Simulation summary

non-crystalline In–Ga–Zn oxide with [In]:[Ga]:[Zn] = 3:2:1, metal atom (of those within 4 Å) whose 1s level changes most at an O vacancy (charge +2) | r2SCAN (remark: such values missed their lab check; a learned potential made the glass; some sites include a lasting rearrangement of the glass) | mean absolute ⁷¹Ga quadrupolar coupling constant C_Q over 9 sites where that atom is Ga: 23.8 MHz | lower end of the range of unsigned ⁷¹Ga quadrupole couplings C_Q at 9 such gallium sites: 9.4 MHz | upper end of the range of unsigned ⁷¹Ga quadrupole couplings C_Q at 9 such gallium sites: 38.2 MHz | 1σ variability of the ⁷¹Ga QCC magnitude (C_Q) among 9 Ga sites: 9.5 MHz
non-crystalline In–Ga–Zn oxide with [In]:[Ga]:[Zn] = 1:2:1, metal with a share of the trapped electrons at an O vacancy (charge 0) | LAK on r²SCAN geometries (remark: such values missed their lab check; a learned potential made the glass; some sites include a lasting rearrangement of the glass) | upper end of the range of unsigned ⁷¹Ga quadrupole couplings C_Q at 38 such gallium sites: 34.8 MHz | 1σ variability of the ⁷¹Ga QCC magnitude (C_Q) among 38 Ga sites: 6.5 MHz | mean absolute value of the quadrupole coupling C_Q of ⁷¹Ga at the 35 sites bonded to 3 O atoms: 19.8 MHz | mean absolute value of the quadrupole coupling C_Q of ⁷¹Ga at the 3 sites bonded to 4 O atoms: 22.9 MHz